{"compound": "AlAu4Pd5 (010)", "space_group": "Cmmm", "system": "slab: large", "method": "DFT-r2SCAN", "adsorption energy of O by r2SCAN [eV]": 2.73, "adsorption energy of OOH by r2SCAN [eV]": 4.35, "adsorption energy of O less that of OOH by r2SCAN [eV]": -1.62}
{"compound": "Co3Mn4 (3-2-12)", "space_group": "R-3", "method": "DFT-r2SCAN", "adsorption energy of O by r2SCAN [eV]": -1.21, "adsorption energy of C by r2SCAN [eV]": 1.59, "adsorption energy of C less that of O by r2SCAN [eV]": 2.80}
{"compound": "Au6Ni11Si (0001)", "space_group": "P-3", "method": "DFT-r2SCAN", "adsorption energy of O by r2SCAN [eV]": 2.81, "adsorption energy of OOH by r2SCAN [eV]": 4.36, "adsorption energy of O less that of OOH by r2SCAN [eV]": -1.55}
{"compound": "PtRhCo2 (001)", "space_group": "Cmcm", "system": "slab: large", "method": "DFT-r2SCAN", "adsorption energy of O by r2SCAN [eV]": -0.01}
{"compound": "Ag2CuTi (001)", "space_group": "P4/nmm", "system": "slab: large", "method": "DFT-r2SCAN", "adsorption energy of O by r2SCAN [eV]": 1.41}